Simulation summary

## Al2Co3Si (space group No. 123)
DFT-r2SCAN results
formation enthalpy: -0.54 eV per atom

## PbHgMg4Se4Te2 (space group No. 8)
DFT-r2SCAN results
Voigt–Reuss–Hill shear modulus: 11.51 GPa
Hill-averaged Young's modulus: 31.58 GPa
excess enthalpy over a mechanical mixture of Cmc21 Mg2PbSe2Te and Cmc21 Mg2HgSe2Te: 13.66 meV atom⁻¹
Poisson's ratio (Hill): 0.372
polycrystalline longitudinal elastic wave velocity v_l: 3.411 km s⁻¹
polycrystalline shear wave velocity: 1.539 km s⁻¹

## InGa3N2As2 (space group Cmm2), neutral Ga vacancy (site 2 of 2), 32-atom cell
DFT-r2SCAN results
remark: doubtful: the result may have an error that comes from the set-up or the analysis
average outward breathing displacement of the defect's nearest neighbours: 0.309 Å

## pyrochlore mercury pyroantimonate, neutral antimony monovacancy, 44-atom cell, from the pure elements
DFT-r2SCAN results
remark: doubtful: a missing or small moment may come from starting with too little spin, or none
formation enthalpy: 13.55 eV

## stannite Ag2CdGeSe4 (space group I-42m), Mg substituting for Ag, 1 in 8
DFT-HSE06 results
calculated largest gap near E_F: 0.731 eV
calculated highest occupied to lowest unoccupied eigenvalue gap: 0.000 eV

## Al4BaS7 (space group No. 31), arsenic incorporated on the sulfur sublattice (site 3 of 4), 1 in 14
HLE17 results
total spin moment m_s of the cell: 1 μB
maximum atom-resolved spin moment: 0.418 μB

## GaAlNi8V2 (space group No. 2)
DFT-r2SCAN results
cell volume per atom: 11.2 Å3/atom

## Sc4RuZn (space group P4/mmm), neutral Zn-on-Ru antisite, 24-atom cell
DFT-HSE06 results
calculated highest occupied to lowest unoccupied eigenvalue gap: 0.000 eV

## Mg2ZrTiN4 (space group P2/m), neutral Ti vacancy, 48-atom cell, from the pure elements
DFT-HSE06 results
remark: doubtful: it includes the strain energy of another functional's geometry
formation enthalpy: 12.95 eV

## HgCd2Se3 (space group No. 146), zinc incorporated on the cadmium sublattice (site 2 of 2), 1 in 8
DFT (LDA) results
calculated highest occupied to lowest unoccupied eigenvalue gap: 0.000 eV

## Sc2AsSe (space group No. 194), tungsten incorporated on the scandium sublattice, 1 in 16
DFT-PBEsol results
electronic density of states near the Fermi level (within about 0.4 eV): 0.391 states/eV per atom

## rocksaline MoMgN2, gold incorporated on the molybdenum sublattice, 1 in 8
DFT-HSE06 results
remark: doubtful: the moment doesn't fit the electron count, so bands are partly filled on this k-mesh
calculated highest occupied to lowest unoccupied eigenvalue gap: 0.000 eV
total spin moment m_s of the cell: 0.829 μB
maximum atom-resolved spin moment: 0.308 μB

## Nb2ZrN (space group No. 129)
HISS results
calculated electronic band gap: 0.00 eV

## PtSn4S10 (space group No. 164), antimony incorporated on the sulfur sublattice (site 3 of 5), 1 in 30
M08-HX results
calculated highest occupied to lowest unoccupied eigenvalue gap: 0.000 eV

## Pt3Cu5 (space group R-3m), neutral Pt-on-Cu antisite (site 1 of 3), 32-atom cell
DFT-r2SCAN results
average outward breathing displacement of the defect's nearest neighbours: 0.028 Å
maximum atomic displacement in the host lattice: 0.058 Å

## AuTi3H3 (space group No. 223), molybdenum incorporated on the titanium sublattice, 1 in 12
DFT-PBEsol results
electronic density of states near the Fermi level (within about 0.4 eV): 0.587 states/eV per atom

## MgPb4Se5 (space group C2/m)
WC results
remark: doubtful: it includes the strain energy of another functional's geometry
formation enthalpy: -0.74 eV per atom

## (100)-oriented Ni2PtFe3 surface (space group No. 51), 3.6 Å film
DFT-r2SCAN results
electronic density of states near the Fermi level (within about 0.2 eV): 0.843 states/eV per atom
spin polarization near the Fermi level: -61.88 %
maximum atom-resolved spin moment: 3.234 μB

## SmS2 (space group P21/c)
DFT-HSE06 results
maximum atom-resolved spin moment: 4.944 μB

## (110)-oriented tellurium surface (space group No. 221), 11.1 Å film
MVS results
vacuum work function: 4.86 eV
experimental value: Te (A8, P3121): work function 4.76 eV (photoelectric)

## ordered SrAs2.5P0.5 (space group No. 8)
DFT (LDA) results
electronic density of states near the Fermi level (within about 0.4 eV): 0.145 states/eV per atom
excess enthalpy over a mechanical mixture of C2/m SrP3 and C2/m SrAs3: 8.702 meV atom⁻¹

## CoUSrBaO6 (space group No. 216)
DFT-r2SCAN results
remark: doubtful: the cell and its end members may not have kept one structure
excess enthalpy over a mechanical mixture of Fm-3m Ba2UCoO6 and Fm-3m Sr2UCoO6: 4.606 meV atom⁻¹

## MgZn2SSe2 (space group Imm2), (100) surface, 9.9 Å film
DFT-PBEsol results
ionization energy: 5.82 eV

## KAuSe (space group Cmcm), (010) surface, 12.2 Å film
HSEsol results
calculated direct band gap: 2.780 eV